Calculated properties

We ran scalar-relativistic MP2 on a free pair of neutral helium and lithium atoms (lowest electronic state found, relative to the separated-atom limit) (remark: not checked against measurements) and found that its energy relative to the separated atoms at R = 1.2 Å is 1.421 eV, its energy relative to the separated atoms at R = 1.3 Å is 0.974 eV, its energy relative to the separated atoms at R = 1.4 Å is 0.703 eV, its energy relative to the separated atoms at R = 1.5 Å is 0.539 eV, its energy relative to the separated atoms at R = 1.6 Å is 0.436 eV and its energy relative to the separated atoms at R = 1.8 Å is 0.324 eV.
When a free pair of neutral lithium and iodine atoms (lowest electronic state found, relative to the separated-atom limit) is calculated with scalar-relativistic ωB97M-V (remark: not checked against measurements), the energy relative to the separated atoms at R = 0.35 Å is 929.5 eV, the energy relative to the separated atoms at R = 0.4 Å is 671.7 eV, the energy relative to the separated atoms at R = 0.45 Å is 502.5 eV, the energy relative to the separated atoms at R = 0.5 Å is 384.0 eV, the energy relative to the separated atoms at R = 0.6 Å is 230.1 eV and the energy relative to the separated atoms at R = 0.7 Å is 140.6 eV.